Calculated properties

Formula, Case, Theory, Remark, Result
MeSH adsorbed on bare C54-TiSi2(001), 0.64 intact molecules per nm², r²SCAN+rVV10, "the thin slab distorts; the surface is metastable, as it has a lower form", shortest bond from adsorbate S to surface Ti 2.57 Å; largest change in S-C bond length on adsorption 0.009 Å; largest change in S-H bond length on adsorption 0.006 Å; largest change in C-H bond length on adsorption 0.002 Å
HexSH adsorbed on bare TiN(100), 0.86 intact molecules per nm², r²SCAN+rVV10, -, shortest bond from adsorbate S to surface Ti 2.69 Å